Computed values

[r2SCAN+rVV10 on r2SCAN geometries] GaN(0001) with 0.75 ML Cl (three per four top-layer Ga atoms), one impact of a neutral 15 eV Ar atom, θ = 0°, impact point 0.1 Å from the uppermost Ga atom, impact parameters 1.78 Å and 1.85 Å to two Cl atoms at +1.8 Å and +1.8 Å relative to the top, Ts = 0 K (remark: not checked against measurements; one trajectory, not a mean; too near zero to tell its sign): lasting energy change (of the relaxed slab and whatever left it, at rest, over the untouched slab and the free projectile) = 0.01 eV
[PBEsol on r2SCAN geometries] unpassivated a-InGaZnO4, one impact of a neutral 15 eV Ar atom, normal incidence, aimed at a point 0.1 Å from the middle of the widest gap between the top atoms, trajectory passing 1.13 Å from O 1.8 Å below the top and 1.83 Å from Zn 2.4 Å below the top, slab at 0 K (remark: not checked against measurements; one trajectory, not a mean; a learned potential made the glass): lasting energy change (of the relaxed slab and whatever left it, at rest, over the untouched slab and the free projectile) = 1.68 eV
[PBEsol on r2SCAN geometries] monoclinic-phase HfO2(-111) without adsorbates, one impact of a neutral 25 eV Ne atom, impacting along the normal, with in-plane distances of 0.80 Å from O (1.2 Å below the surface top) and 1.59 Å from Hf (1.2 Å below the surface top), at 0 K (remark: not checked against measurements; one trajectory, not a mean): lasting energy change (of the relaxed slab holding the Ne and whatever left it, at rest, over the untouched slab and the free projectile) = 2.34 eV
[r2SCAN+rVV10 on r2SCAN geometries] reconstructed β-Si3N4(0001) without any termination, one impact of a neutral 35 eV Ar atom, at normal incidence, aim 0.1 Å from the highest Si, passing 0.10 Å from Si 0.6 Å beneath the top and 1.66 Å from N at the top, slab at T = 0 K (remark: not checked against measurements; one trajectory, not a mean): lasting energy change (of the relaxed slab and whatever left it, at rest, over the untouched slab and the free projectile) = 0.70 eV
[r2SCAN+rVV10 on r2SCAN geometries] bare silicon (100) with p(2×2) dimer buckling, one impact of a neutral 25 eV Ne atom, normal incidence, aimed 0.1 Å from the topmost Si atom, impact parameters 0.10 Å to top-layer Si and 1.82 Å to Si lying 1.4 Å below the top, slab temperature 0 K (remark: not checked against measurements; the slab is thin for this impact; not converged with the k-mesh; one trajectory, not a mean): lasting energy change (of the relaxed slab and whatever left it, at rest, over the untouched slab and the free projectile) = 5.62 eV
[r2SCAN+rVV10 on r2SCAN geometries] siloxane-terminated bare α-quartz SiO2(0001), one impact of a neutral 50 eV Ar atom, impacting along the normal, in-plane distances 1.66 Å from the uppermost O and 1.59 Å from an O 0.2 Å below the top, at 0 K (remark: not checked against measurements; a longer run might end differently; one trajectory, not a mean): lasting energy change (of the relaxed slab holding the Ar and whatever left it, at rest, over the untouched slab and the free projectile) = 1.96 eV
[RPBE on r2SCAN geometries] clean (110) surface of molybdenum, one impact of a neutral 5 eV Cl atom, impacting along the normal, in-plane distances 0.87 Å from the uppermost Mo and 0.84 Å from an Mo 2.1 Å below the top, at 0 K (remark: not checked against measurements; one trajectory, not a mean): lasting energy change (of the relaxed slab holding the Cl and whatever left it, at rest, over the untouched slab and the free projectile) = -3.70 eV
[PBEsol on r2SCAN geometries] clean (100) surface of copper, one impact of a neutral 25 eV Ar atom, normal incidence, aimed 0.1 Å from the topmost Cu atom, impact parameters 0.10 Å to top-layer Cu and 1.69 Å to Cu lying 1.8 Å below the top, slab temperature 0 K (remark: not checked against measurements; one trajectory, not a mean; too near zero to tell its sign): lasting energy change (of the relaxed slab and whatever left it, at rest, over the untouched slab and the free projectile) = 0.17 eV
[PBEsol on r2SCAN geometries] clean (100) surface of tungsten, one impact of a neutral 25 eV He atom, impacting along the normal, in-plane distances 0.90 Å from the uppermost W and 1.31 Å from an W 1.5 Å below the top, at 0 K (remark: not checked against measurements; one trajectory, not a mean): lasting energy change (of the relaxed slab holding the He and whatever left it, at rest, over the untouched slab and the free projectile) = 5.85 eV
[r2SCAN+rVV10 on r2SCAN geometries] Ge(100)-(2×1), with one Cl on each dimer atom, one impact of a neutral 25 eV Ar atom, incident along the normal, on a line that passes 0.90 Å from Cl 2.0 Å above the top and 0.65 Å from Ge at the top, slab at 0 K (remark: not checked against measurements; one trajectory, not a mean): lasting energy change (of the relaxed slab and whatever left it, at rest, over the untouched slab and the free projectile) = 1.64 eV